{"compound": "silica (SiO2)", "space_group": "Ima2, no. 46", "system": "+2% uniaxial strain along [100]", "method": "GLLB-SC", "calculated band gap [eV]": 10.3, "lab value": "unstrained SiO2 (quartz, P3121): band gap 9.0 eV (approximate)"}